{"compound": "TaPd2", "space_group": "I4/mmm", "method": "HSE06 hybrid DFT", "remark": "doubtful: it includes the strain energy of another functional's geometry", "heat of formation [eV/atom]": -0.6}
{"compound": "FrCsAgScCl6", "space_group": "F-43m", "method": "r2SCAN meta-GGA", "heat of formation [eV/atom]": -2.1}
{"compound": "TaSc2Ru3", "space_group": "P4/mmm", "method": "PET-MAD-S 1.6 (machine-learned potential)", "heat of formation [eV/atom]": -0.7}
{"compound": "MoP2", "space_group": "C2/m", "method": "r2SCAN meta-GGA", "heat of formation [eV/atom]": -0.5}
{"compound": "ordered Sn0.8Ge0.2Se", "space_group": "I4", "method": "PET-OMAD-S (machine-learned potential)", "heat of formation [eV/atom]": -0.4}
{"compound": "NbMn", "space_group": "Pm-3m", "method": "LAK", "heat of formation [eV/atom]": 0.2}
{"compound": "ZrNi6Si4", "space_group": "P-6m2", "method": "r2SCAN+rVV10", "heat of formation [eV/atom]": -0.7}
{"compound": "Cd3SbBr3", "space_group": "Pm", "method": "MACE-MPA-0 (machine-learned potential)", "heat of formation [eV/atom]": -0.7}
{"compound": "HfMoSe2Te2", "space_group": "P-3m1", "method": "rVV10", "heat of formation [eV/atom]": -0.6}
{"compound": "Rb2K2Sr3CaP4", "space_group": "Fmm2", "method": "r2SCAN+D3(BJ)", "heat of formation [eV/atom]": -0.9}
{"compound": "Mo3TaSe6Te2", "space_group": "P2/m", "method": "rVV10", "heat of formation [eV/atom]": -0.3}
{"compound": "In6P2As3Sb", "space_group": "P3m1", "method": "r2SCAN+D3(BJ)", "remark": "doubtful: it includes the strain energy of another functional's geometry", "heat of formation [eV/atom]": -0.3}
{"compound": "MgHfO3", "space_group": "R3c", "method": "WC", "heat of formation [eV/atom]": -3.4}
{"compound": "Hf2NbAu", "space_group": "P4/mmm", "method": "r2SCAN+SOC", "heat of formation [eV/atom]": -0.3}
{"compound": "Ba3Sc2ZrS5O4", "space_group": "P1", "method": "MACE-MPA-0 (machine-learned potential)", "heat of formation [eV/atom]": -2.4}
{"compound": "Sn3Zn2SeSTe3", "space_group": "Cm", "method": "TM", "remark": "doubtful: it includes the strain energy of another functional's geometry", "heat of formation [eV/atom]": -0.3}
{"compound": "RbGdIn2I6", "space_group": "R3", "method": "r2SCAN meta-GGA", "heat of formation [eV/atom]": -1.3}
{"compound": "RbBeBr3", "space_group": "Cmc21", "method": "PET-OMat-S (machine-learned potential)", "heat of formation [eV/atom]": -1.5}
{"compound": "AgAuN4Te2", "space_group": "P-1", "method": "rVV10", "heat of formation [eV/atom]": 0.1}
{"compound": "SnCGe2", "space_group": "P-4m2", "method": "DFT (PBEsol)", "heat of formation [eV/atom]": 0.7}
{"compound": "Zn3BiI3", "space_group": "Pm", "method": "r2SCAN meta-GGA", "heat of formation [eV/atom]": -0.5}
{"compound": "V6PdSb", "space_group": "Pm-3", "method": "r2SCAN-L", "remark": "doubtful: it includes the strain energy of another functional's geometry", "heat of formation [eV/atom]": -0.1}
{"compound": "Cu3BiS2Te2", "space_group": "Cmm2", "method": "DFT-LDA", "remark": "doubtful: it includes the strain energy of another functional's geometry", "heat of formation [eV/atom]": 0.1}
{"compound": "Fe2Pd3Cu", "space_group": "P4/mmm", "method": "HSE06 hybrid DFT", "heat of formation [eV/atom]": -0.3}
{"compound": "HfSi2GeO8", "space_group": "Cmm2", "method": "revTPSS", "remark": "doubtful: it includes the strain energy of another functional's geometry", "heat of formation [eV/atom]": -2.5}
{"compound": "L21 LaAg2In", "method": "SevenNet-l3i5 (machine-learned potential)", "heat of formation [eV/atom]": -0.4}
{"compound": "Mn2InSn", "space_group": "P4/mmm", "method": "rev-vdW-DF2", "remark": "not the ground state", "heat of formation [eV/atom]": 0.3}
{"compound": "chalcopyrite ZnGeAs2", "space_group": "I-42d", "experiment": "formation enthalpy = -73.2 kJ/mol", "method": "LAK", "heat of formation [eV/atom]": -0.3}
{"compound": "HgSnSe", "space_group": "P3m1", "method": "DFT (PBEsol)", "heat of formation [eV/atom]": -0.2}
{"compound": "ordered Mg1.75Zn0.25Ge", "space_group": "P-43m", "method": "DFT (PBEsol)", "heat of formation [eV/atom]": -0.2}
{"compound": "TiVAl2", "space_group": "P4/mmm", "method": "r2SCAN+SOC", "heat of formation [eV/atom]": -0.4}
{"compound": "NaAlNH", "space_group": "P63mc", "method": "r2SCAN meta-GGA", "heat of formation [eV/atom]": -0.8}